First-principles data

Calculations on a surface Si atom (bonded to 3 Si, and to Cl of the adsorbate; 0.2 Å above the adsorbate-free surface's top heavy atom) beside reacted SiMe3Cl (split into C3H9Si (on Si) and Cl (on Si)) on bare 2×2 adatom–rest-atom reconstructed (111) face of Si (0.65 nm⁻² coverage) with r²SCAN ΔSCF on r²SCAN+rVV10 geometries (remark: its lab check passed, but had no case like this; the real surface's full reconstruction is left out; other products may be lower) yield a core-level Si 2p3/2 binding energy (from the vacuum level of the adsorbate-free surface, calibrated to one measured line) of 105.10 eV, a core-level Si 2p3/2 binding-energy shift (relative to the substrate's own line) of 1.03 eV, an initial-state part of the Si 2p3/2 shift (relative to the substrate's own line) of 1.04 eV and a final-state (screening) part of the Si 2p3/2 shift (relative to the substrate's own line) of -0.01 eV.
Calculations on a Si atom (in a molecule with no bond to the surface; bonded to N and 3 C; one of 2 alike) of intact adsorbed SiMe3(NHSiMe3) on amorphous HfO2 with 6.7 OH per nm² (coverage 0.84 per nm²) with HSE06 ΔSCF on r²SCAN+rVV10 geometries (remark: its lab check passed, but had no case like this; one small patch, and a learned potential made the glass) yield a core-level Si 2p3/2 binding energy (from the vacuum level of the adsorbate-free surface, calibrated to one measured line) of 105.51 eV.
With RPBE ΔSCF on r²SCAN+rVV10 geometries, we obtain for a Si atom (bonded to 3 H and N) of intact adsorbed SiH3(NMe2) on Mo(110), with half a layer of O in threefold hollows (2×1) (coverage 0.89 per nm²) (remark: its lab check passed, but had no case like this; at best metastable, as a reacted form is lower) a core-level Si 2p3/2 binding energy (from the Fermi level, calibrated to one measured line) of 100.74 eV.
Calculations on a Si atom (in C6H18SbSi2Sn; bonded to 3 C and Sb; one of 2 alike) of the adsorbed product of the step O-SnCl* + Sb(SiMe3)3 → O-Sn(Sb(SiMe3)2)* + SiMe3Cl (earlier: SnCl2 binds at O-H and loses Cl as HCl) on (101) surface of α-cristobalite SiO₂ with a single-silanol density of 4.9 nm⁻² (0.61 nm⁻² coverage) with HSE06 ΔSCF on r²SCAN+rVV10 geometries (remark: its lab check passed, but had no case like this; the product may have lower forms; less sure, as electrons probably drifted into a level that the hole pulls down) yield a core-level Si 2p3/2 binding energy (from the vacuum level of the adsorbate-free surface, calibrated to one measured line) of 105.20 eV and a core-level Si 2p3/2 binding-energy shift (relative to the substrate's own line) of -3.49 eV.